[DFT-HSE06] Ba₂LaNbO₆ (C2/m, monoclinic), substitutional Ca impurity at the Ba site (CaBa), 1 out of 6: substitution energy = 0.41 eV
[r2SCAN+rVV10+SOC] BaAu2SiSe4 (I222), Sb substituting for Si, 1 in 4 (remark: doubtful: it includes the strain energy of another functional's geometry): substitution energy = 1.84 eV
[DFT-r2SCAN] Zr₂Si (I4/mcm, tetragonal), substitutional Nb impurity at the Zr site (NbZr), 1 out of 16: substitution energy = 0.30 eV
[DFT-PBEsol] In₄PAsSb₂ (Amm2, orthorhombic), substitutional Te impurity at the As site (TeAs), 1 out of 4 (remark: doubtful): substitution energy = 0.12 eV
[DFT-r2SCAN] LaTiGe₃ (P6₃/mmc, hexagonal), substitutional Y impurity at the La site (YLa), 1 out of 6: substitution energy = 0.66 eV
[rVV10] HfS₃ (P2₁/m, monoclinic), substitutional Zr impurity at the Hf site (ZrHf), 1 out of 12: substitution energy = -0.21 eV
[DFT-PBEsol] Cu2Sb-type MnAlGe (P4/nmm, tetragonal), substitutional In impurity at the Al site (InAl), 1 out of 8: substitution energy = 0.96 eV
[rVV10] Pt₂Te (P6₃/mmc, hexagonal), substitutional I impurity at the Te site (ITe), 1 out of 8 (remark: doubtful: it includes the strain energy of another functional's geometry): substitution energy = 0.73 eV